Computed values

Within HSE06, ordered Mg1.5Zn0.5Au(110) surface [P4/mmm] (11.7 Å thin film) (remark: doubtful: it includes the strain energy of another functional's geometry) is found to have a surface energy σ of 0.83 J/m^2.